First-principles data

| crystal | symmetry | theory | permittivity at 633 nm (ε1) | permittivity at 633 nm (ε2) |
|---|---|---|---|---|
| SrNiBN | P4/nmm, tetragonal | DFT (r2SCAN) | 5.6 | 12 |
| Sc3MgC4 | Immm | DFT (r2SCAN) | 1.2 | 11 |
| ScNb$_{3}$Sn$_{2}$C$_{2}$ | P3m1, trigonal | DFT (r2SCAN) | 2.1 | 19 |
| ScCuZn | P-6m2, hexagonal | DFT (r2SCAN) | -11 | 9.8 |
| Ba$_{2}$Sr$_{2}$Pd | P4/mmm, tetragonal | DFT (r2SCAN) | -8.2 | 7.3 |
| MgTi$_{4}$Ni$_{5}$ | P4/mmm, tetragonal | DFT (r2SCAN) | 5.6 | 8.9 |
| La$_{3}$PSe$_{2}$ | Immm, orthorhombic | r²SCAN+rVV10 | 2.2 | 1.5 |
| Ba3Mg7Pt4 | C2/m | DFT (r2SCAN) | -7.8 | 15 |
| Ag$_{3}$Zn$_{4}$ | I4/mmm, tetragonal | DFT (r2SCAN) | -15 | 19 |
| Mg$_{8}$Ni$_{2}$Ir | C2/m, monoclinic | DFT (r2SCAN) | -6.1 | 18 |
| MgRu$_{2}$Sb | Fm-3m, cubic | DFT (r2SCAN) | 11 | 13 |
| CaMgAgZn$_{2}$ | Imm2, orthorhombic | DFT (r2SCAN) | -19 | 6.3 |